Q: What does r2SCAN meta-GGA give for Y3Au2 (P4/mbm) (remark: elastically unstable)?
A: The density is 8.68 g/cm³.

Task: estimate the r2SCAN meta-GGA result for BaNiCrS3 (No. 63).
Answer: density 4.78 g/cm³

Task: estimate the r2SCAN meta-GGA result for Lu5Rh3 (No. 193).
Answer: density 11.4 g/cm³

Task: estimate the r2SCAN meta-GGA result for Ba8PtIn2 (No. 12).
Answer: density 4.45 g/cm³

Task: estimate the r2SCAN meta-GGA result for Fe2PtAl3 (No. 123).
Answer: density 8.31 g/cm³

Q: What does r2SCAN meta-GGA give for IrAl6 (Cmcm)?
A: The density is 5.39 g/cm³.

Task: estimate the r2SCAN+U result for MnSn2NbO8 (No. 65).
Answer: density 6.13 g/cm³

Task: estimate the r2SCAN+rVV10 result for AgAuIn2Se4 (I-42m).
Answer: density 6.45 g/cm³

Q: What does r2SCAN meta-GGA give for Sm4Pd4Si3 (No. 15)?
A: The density is 8.36 g/cm³.

Q: What does r2SCAN+rVV10 give for Pb6O4(BO3)(NO3) (No. 59)?
A: The density is 7.84 g/cm³.

Task: estimate the r2SCAN meta-GGA result for La2Pt4InGa3 (No. 115) (remark: elastically unstable).
Answer: density 11.3 g/cm³

Task: estimate the r2SCAN meta-GGA result for Ca4RhIn (No. 15) (remark: elastically unstable).
Answer: density 3.52 g/cm³

Task: estimate the r2SCAN meta-GGA result for Y5Ir3 (P63/mcm).
Answer: density 9.07 g/cm³

Task: estimate the r2SCAN meta-GGA result for La6AuSi2 (No. 71).
Answer: density 6.64 g/cm³

Q: What does r2SCAN+rVV10 give for VS2 (No. 187) (remark: elastically unstable)?
A: The density is 3.32 g/cm³.

Task: estimate the r2SCAN meta-GGA result for ordered Zr0.5Ti0.5Ag2 (No. 123) (remark: elastically unstable).
Answer: density 8.78 g/cm³

Task: estimate the r2SCAN+rVV10 result for Mo3Te4Se2 (No. 187).
Answer: density 7.15 g/cm³

Q: What does r2SCAN meta-GGA give for MgInSn (No. 107) (remark: elastically unstable)?
A: The density is 5.83 g/cm³.

Q: What does r2SCAN meta-GGA give for Sc4FeAu3 (No. 123)?
A: The density is 9.19 g/cm³.

Q: What does r2SCAN meta-GGA give for AuSbS (No. 198) (remark: elastically unstable)?
A: The density is 8.44 g/cm³.

Q: What does r2SCAN+rVV10 give for GeO (No. 44) (remark: elastically unstable)?
A: The density is 3.71 g/cm³.

Task: estimate the r2SCAN meta-GGA result for Hf2Co4P3 (P-62m).
Answer: density 10.2 g/cm³

Q: What does r2SCAN+rVV10 give for InSn3Bi (P21/m)?
A: The density is 7.84 g/cm³.

Q: What does r2SCAN+U give for Bi4Co6O19 (R3)?
A: The density is 7.92 g/cm³.

Task: estimate the r2SCAN meta-GGA result for Ti5NbMn6 (No. 71).
Answer: density 6.67 g/cm³

Task: estimate the r2SCAN meta-GGA result for Ba2Au5Al (I4mm).
Answer: density 9.93 g/cm³

Q: What does r2SCAN meta-GGA give for SrAuZnGe2 (I-4m2)?
A: The density is 7.94 g/cm³.

Q: What does r2SCAN+rVV10 give for Sr5P3F (No. 193)?
A: The density is 4.02 g/cm³.

Q: What does r2SCAN meta-GGA give for CaAu5Ga (No. 119) (remark: elastically unstable)?
A: The density is 13.6 g/cm³.

Q: What does r2SCAN meta-GGA give for Ba2SrWO6 (No. 87)?
A: The density is 6.74 g/cm³.

Task: estimate the r2SCAN+U result for CrMoO4F (P4/nmm).
Answer: density 4.18 g/cm³

Task: estimate the r2SCAN+U result for AgFeF4 (Pmna).
Answer: density 4.91 g/cm³